When lead-doped Hf₀.₅Zr₀.₅O₂, monoclinic P21/c polymorph, 9.38% cation-site substitution, 4.69% of O sites vacant as compensation (stress-free, Zr₁₅Hf₁₄Pb₃O₆₁ SQS supercell, one configuration) is calculated with HSE06 on r2SCAN+rVV10 geometries (remark: not checked against measurements), the computed energy band gap (counting any defect levels) is 4.02 eV.

We ran r2SCAN+rVV10 on the polar Pca2₁ phase of ZrO₂ with 6.25 cat.% Al and compensating vacancies on 1.56% of O sites ((001) film, -1% biaxial strain, one Zr₃₀Al₂O₆₃ SQS) (remark: not checked against measurements) and found that its computed energy band gap (counting any defect levels) is 4.07 eV.

We ran HSE06 on r2SCAN+rVV10 geometries on wurtzite GaN with 25% Er on the cation sublattice (stress-free, Ga₃₆Er₁₂N₄₈ SQS supercell, one configuration) (remark: this method missed its lab check; 4f levels left out) and found that its computed energy band gap (counting any defect levels) is 3.14 eV.

We ran HSE06 on r2SCAN+rVV10 geometries on polar orthorhombic (Pca21) HfO2 ((001) film at -1% biaxial strain) (remark: not checked against measurements) and found that its computed energy band gap is 6.16 eV.

We ran r2SCAN+rVV10 on La/Sc co-doped CaTiO₃ perovskite (2 La replacing Ca and 2 Sc replacing Ti per 8 f.u.) (single SQS, zero stress, space group P1) (remark: not checked against measurements) and found that its computed energy band gap is 2.57 eV.

When perovskite-phase LaAlO₃ ((110) film, -2% epitaxial strain, Imma phase) is calculated with DD-PBE0 on r2SCAN+rVV10 geometries (remark: not checked against measurements), the computed energy band gap is 5.40 eV.

When the tetragonal (P42/nmc) phase of Hf₀.₅Zr₀.₅O₂ doped with Zn on 3.12% of cation sites, with 1.56% of the O sites vacant for charge compensation (stress-free, Zr₁₆Hf₁₅ZnO₆₃ SQS supercell, one configuration) is calculated with HSE06 on r2SCAN+rVV10 geometries (remark: not checked against measurements), the computed energy band gap (counting any defect levels) is 5.69 eV.

When rutile TiO2 with 1 Y for Ti and 1 interstitial H in 16 formula units (lowest arrangement found, stress-free, space group P1) is calculated with DFT-PBEsol (remark: not checked against measurements; the rutile cell can't hold a distortion that may lower it), the computed energy band gap is 1.96 eV.

When La/Al co-doped o-HfO₂ (nonpolar Pbcn, 6.25 cation% La, 6.25 cation% Al, 3.12% of O sites vacant for charge compensation) (stress-free, Hf₂₈La₂Al₂O₆₂ SQS supercell, one configuration) is calculated with HSE06 on r2SCAN+rVV10 geometries (remark: not checked against measurements), the computed energy band gap (counting any defect levels) is 5.66 eV.

We ran DFT (r2SCAN) on wurtzite Al₀.₆₇Sc₀.₃₃N with substitutional Mg on 12.5% of cations, charge-compensated by N vacancies on 4.17% of the N sublattice (stress-free, Al₂₆Sc₁₆Mg₆N₄₆ SQS supercell, one configuration) (remark: the same calculation in HSE06 missed its lab check) and found that its computed energy band gap (counting any defect levels) is 1.75 eV.

We ran HSE06 on r2SCAN+rVV10 geometries on cation-deficient wurtzite Al₀.₆₇Sc₀.₃₃N with 4.17% of cation sites vacant to compensate Hf on 12.5% of cation sites (stress-free, Al₂₄Sc₁₆Hf₆N₄₈ SQS supercell, one configuration) (remark: this method missed its lab check) and found that its computed energy band gap (counting any defect levels) is 3.40 eV.

We ran HSE06 on r2SCAN+rVV10 geometries on antipolar Pbca Hf₀.₅Zr₀.₅O₂ co-doped with 3.12% La and 3.12% Ga on the cation sublattice and charge-compensated by 1.56% vacancies on the O sublattice (stress-free, Hf₁₅Zr₁₅LaGaO₆₃ SQS supercell, one configuration) (remark: not checked against measurements) and found that its computed energy band gap (counting any defect levels) is 5.39 eV.

We ran HSE06 on r2SCAN+rVV10 geometries on Hf-substituted rutile TiO₂ (1 Hf_Ti per 8-f.u. cell) (P1 phase, epitaxially strained in the (101) plane to match SnO₂) (remark: not checked against measurements; for one orientation of the dopants) and found that its computed energy band gap is 3.68 eV.

We ran HSE06 on r2SCAN+rVV10 geometries on TiO₂ (anatase, 12 f.u.) with Ti partially replaced by 4 Mg and 8 Ta (lowest-energy configuration found, relaxed to zero stress, space group P1̄) (remark: not checked against measurements) and found that its computed energy band gap is 4.92 eV.

When monoclinic HfO₂ (P21/c) alloyed with Si at 6.25% of the metal sites (lattice-matched to the polar phase's (111) plane under -2% biaxial strain, own minimum-energy orientation, cation disorder from a single Hf₃₀Si₂O₆₄ SQS) is calculated with DFT-PBEsol (remark: not checked against measurements; the monoclinic phase is strongly distorted), the computed energy band gap (counting any defect levels) is 4.35 eV.

We ran HSE06 on r2SCAN+rVV10 geometries on antipolar orthorhombic (Pbca) ZrO₂ doped with 12.5 cat.% Y, charge-compensated by oxygen vacancies on 3.12% of the O sites (stress-free, Zr₂₈Y₄O₆₂ SQS supercell, one configuration) (remark: not checked against measurements) and found that its computed energy band gap (counting any defect levels) is 5.22 eV.

When polar orthorhombic (Pca21) ZrO2 with Mg on 3.12% of the cation sites and compensating vacancies on 1.56% of the O sites (stress-free, one quasi-random Zr31MgO63 cell, uniform polarization reversal with the polar and spacer layers swapping roles) is calculated with HSE06 on r2SCAN+rVV10 geometries, the computed energy band gap (at the transition state) is 5.37 eV.

We ran HSE06 on r2SCAN+rVV10 geometries on wurtzite GaN with Ca on 25% of the cation sites and Si on 25% of the cation sites (stress-free, one quasi-random Ga24Ca12Si12N48 cell, lowest unconstrained path found for polarization reversal in 48 formula units) and found that its computed energy band gap (at the transition state) is 2.30 eV.

When Sr-doped rock-salt MgO (1 Sr replacing Mg in 16 formula units) (stress-free, space group Im-3m) is calculated with DFT-PBEsol (remark: not checked against measurements), the computed energy band gap is 4.24 eV.

We ran HSE06 on r2SCAN+rVV10 geometries on Hf₀.₅Zr₀.₅O₂:Ce (Pca2₁, Ce on 6.25% of cation sites) ((111) film, -2% biaxial strain, one Hf₁₅Zr₁₅Ce₂O₆₄ SQS) (remark: not checked against measurements) and found that its computed energy band gap (counting any defect levels) is 4.09 eV.

We ran HSE06 on r2SCAN+rVV10 geometries on orthorhombic Pca2_1 Hf₀.₅Zr₀.₅O₂:Y (6.25% of cation sites) with compensating vacancies on 1.56% and additional uncompensated vacancies on 1.56% of the O sites (stress-free, Hf₁₅Zr₁₅Y₂O₆₂ SQS supercell, one configuration) (remark: not checked against measurements) and found that its computed energy band gap (counting any defect levels) is 1.94 eV.

We ran r2SCAN+rVV10 on layered hexagonal (held flat) ZnO with Mg on 66.7% of the cation sites (clamped to the wurtzite phase's (0001) plane at -1% biaxial strain, one quasi-random Mg32Zn16O48 cell) (remark: the same calculation in HSE06 missed its lab check) and found that its computed energy band gap (counting any defect levels) is 3.22 eV.

We ran HSE06 on r2SCAN+rVV10 geometries on wurtzite GaN with Sc on 25% of the cation sites, with the dopants filling adjacent basal planes in turn (stress-free, Ga36Sc12N48 cell, uniform polarization reversal through the layered hexagonal structure) and found that its computed energy band gap (at the transition state) is 2.39 eV.

We ran HSE06 on r2SCAN+rVV10 geometries on Ce-doped polar orthorhombic (Pca2_1) HfO₂ with Ce on 12.5% of cation sites, the dopants filling adjacent cation planes normal to the polar phase's c axis in turn (variable-cell relaxation to zero stress, Hf₂₈Ce₄O₆₄ supercell) (remark: not checked against measurements) and found that its computed energy band gap (counting any defect levels) is 3.88 eV.